transition-state theory on optB88-vdW//r2SCAN+rVV10 (no better than guessing on published processes) gives the initial uptake of (tert-butylimido)tris(dimethylamido)tantalum after the inhibitor aniline (100 Pa; a layer with a one-molecule gap in each cell wherever it stays) on bare W(110) surface relative to amorphous SiO2 with 4.1 OH nm⁻² (p_precursor = 10 Pa) (remark: r2SCAN+rVV10 missed its lab check on sticking probabilities; first steps on ideal surfaces, not a film's selectivity; one patch of a glass that a learned potential made; the limits are for a further step that takes 1 s or no time; the slab has a lower form; this approach missed its lab check on selectivity; uptake on W(110) may be too high) a lower limit of log10 of the uptake-rate ratio W(110)/SiO2 at 250 °C of -3.5, a lower limit of log10 of the uptake-rate ratio W(110)/SiO2 at 350 °C of -6.6, an upper estimate of log10 of the uptake rate on W(110) relative to SiO2 at 250 °C of 0.0 and an upper estimate of log10 of the uptake rate on W(110) relative to SiO2 at 350 °C of 0.0.